HSE06 run on CrCdInF6 (P312) finished: electron effective mass = 1.43 electron masses